Computed values

Q: What does r2SCAN give for Sr2LaF8 [Immm]?
A: The rms displacement of F along the a axis at 298 K is 0.125 Å, the square root of the b-axis mean-square displacement of F at 298 K is 0.111 Å and the u_rms,∥c(F, 298 K) is 0.116 Å.

Task: estimate the r²SCAN+rVV10 result for PdSiSeS2 [C2/m].
Answer: rms displacement of Se along the a axis at 298 K 0.133 Å, square root of the b-axis mean-square displacement of Se at 298 K 0.090 Å, u_rms,∥c(Se, 298 K) 0.107 Å, rms displacement of S along the a axis at 298 K 0.146 Å, square root of the b-axis mean-square displacement of S at 298 K 0.088 Å and u_rms,∥c(S, 298 K) 0.110 Å

Task: estimate the r2SCAN result for baddeleyite-type titanium dioxide [P2_1/c].
Answer: rms displacement of Ti along the a axis at 298 K 0.060 Å, square root of the b-axis mean-square displacement of Ti at 298 K 0.056 Å, u_rms,∥c(Ti, 298 K) 0.057 Å, rms displacement of O along the a axis at 298 K 0.068 Å, square root of the b-axis mean-square displacement of O at 298 K 0.072 Å and u_rms,∥c(O, 298 K) 0.071 Å

Task: estimate the r²SCAN+U result for FeScTeO6 [P42nm].
Answer: u_rms,∥c(Fe, 298 K) 0.056 Å, u_rms of Fe perpendicular to c at 298 K 0.068 Å, u_rms,∥c(Sc, 298 K) 0.057 Å, u_rms of Sc perpendicular to c at 298 K 0.068 Å, u_rms,∥c(Te, 298 K) 0.047 Å and u_rms of Te perpendicular to c at 298 K 0.051 Å

Task: estimate the r²SCAN+rVV10 result for SrCaY4S8 [R3m].
Answer: u_rms,∥c(S, 298 K) 0.115 Å and u_rms of S perpendicular to c at 298 K 0.111 Å

Task: estimate the r²SCAN+U result for Ba2YCr3O7 [Pmmm].
Answer: rms displacement of Ba along the a axis at 298 K 0.074 Å, square root of the b-axis mean-square displacement of Ba at 298 K 0.071 Å, u_rms,∥c(Ba, 298 K) 0.073 Å, rms displacement of Y along the a axis at 298 K 0.063 Å, square root of the b-axis mean-square displacement of Y at 298 K 0.066 Å and u_rms,∥c(Y, 298 K) 0.065 Å

Q: What does r2SCAN give for scheelite-type SrMoO4 [I41/a]?
A: The u_rms,∥c(Sr, 298 K) is 0.083 Å, the u_rms of Sr perpendicular to c at 298 K is 0.088 Å, the u_rms,∥c(Mo, 298 K) is 0.088 Å, the u_rms of Mo perpendicular to c at 298 K is 0.075 Å, the u_rms,∥c(O, 298 K) is 0.105 Å and the u_rms of O perpendicular to c at 298 K is 0.104 Å.

Task: estimate the r2SCAN result for BaSn4(PO4)6 [R-3].
Answer: u_rms,∥c(O, 298 K) 0.099 Å and u_rms of O perpendicular to c at 298 K 0.100 Å